| formula | symmetry | system | functional | remark | result |
|---|---|---|---|---|---|
| SrCuAs | P63/mmc | temperature: 300, doping: 20 | DFT-r2SCAN | - | complexity factor with 10²⁰ electrons per cm³ at 300 K 4.5; ratio of the best axis's peak power factor with electrons at 300 K to the worst axis's at that doping 2.9; complexity factor with 10²⁰ holes per cm³ at 300 K 2.4; ratio of the best axis's peak power factor with holes at 300 K to the worst axis's at that doping 6.6; two-signed Seebeck coefficient at 300 K -53 μV/K |
| Na3FeO2 | C2/m | - | DFT-r2SCAN | - | largest atomic moment 2.57 μB; magnetisation 0.00 T; lead of parallel spins over the best other order -21 meV per magnetic atom |
| NaThFeH5 | Imm2 | - | DFT-r2SCAN | - | volume 10.3 Å³/atom |
| La2CeO4Te | P4/mmm | - | DFT-PBE | - | volume 19.0 Å³/atom |
| KCo2S2 | I4/mmm | - | DFT-r2SCAN | - | volume that the moments add 9.54 %; magnetic deformation 1.90 % |
| Li2Ca2MgO4 | R-3m | - | DFT-r2SCAN | - | volume 10.9 Å³/atom |
| vacancy-ordered double perovskite cesium hexaiodotitanate | - | - | an optimally tuned hybrid (PBE-based) | - | tuned share of exact exchange at short range 41.9 %; spread of the Wannier function that it's tuned on 2.68 Å² |
| LiNbWO6 | P-421m | - | DFT-PBE | - | net moment 0.00 μB/atom |
| Li3Hg | Pnma | - | DFT-r2SCAN | - | energy of formation -0.22 eV/atom |
| Cs2K2Ni3F10 | I4/mmm | - | r2SCAN+U | - | net moment 0.00 μB/atom |
| CrBS3 | R-3 | - | DFT-PBE | - | volume 19.8 Å³/atom |
| iron(IV) fluoride (FeF4) | P21212 | - | DFT-HSE06 | - | narrowing of the HSE06 gap on aligning the spins 0.11 eV; HSE06 gap with parallel spins 3.44 eV |
| NiAs-type PtSb | - | - | DFT-PBE | - | net moment 0.00 μB/atom |
| LaTiGe | P4/nmm | - | DFT-r2SCAN | - | largest atomic moment 0.81 μB; magnetisation 0.08 T; size of the spin polarisation at Fermi level 21 %; lead of parallel spins over the best other order 39.4 meV per magnetic atom |
| ZrCu2Zn | Fm-3m | - | DFT-PBE | - | density 7.83 g/cm³; energy above competing phases -22 meV/atom; cohesive energy 3.82 eV/atom; states at Fermi level 0.34 per eV per atom |
| Rb2LiLaCl6 | P21/c | - | r2SCAN+rVV10 | - | computed least direct gap 5.29 eV |
| Cs4Fe5O10 | I-4 | - | r2SCAN+U | - | energy of formation -1.65 eV/atom |
| CsTlPdF6 | F-43m | - | DFT-HSE06 | - | volume 18.5 Å³/atom |
| Ba2CrF6 | Cmce | - | r2SCAN+U | - | computed band gap 2.54 eV |
| Na3GdI6 | C2 | - | r2SCAN+rVV10 | the magnetic order is undecided | largest atomic moment 7.01 μB; magnetisation 0.22 T; lead of parallel spins over the best other order 0.0 meV per magnetic atom |
| AcBiTe | Pnma | - | DFT-HSE06 | - | computed band gap 0.00 eV |
| ScMnCo2 | P3m1 | - | DFT-r2SCAN | - | volume 13.9 Å³/atom |
| CsCr2F6 | P-1 | - | r2SCAN+U | - | spin polarisation of a current along its best direction 0.0 %; largest altermagnetic splitting 0.00 eV; mean altermagnetic splitting 0.000 eV; lead of the best altermagnetic order over the best other -8.2 meV per magnetic atom |
| Ba6Pr2Ga4O15 | Cmc21 | NM calculation | DFT-r2SCAN | - | bulk modulus 94 GPa |